Compound  Symmetry  Method  Computed band gap [eV]
pseudowollastonite-type barium germanate  -  hybrid DFT (HSE06)  5.46
AgCdPS<sub>4</sub>  I-4  hybrid DFT (HSE06)  3.16
GeNaSe<sub>4</sub>Y  P2<sub>1</sub>  DFT (r2SCAN)  1.97
CsO<sub>12</sub>Te<sub>4</sub>Tl<sub>7</sub>  Pc  G0W0 with spin-orbit coupling  3.40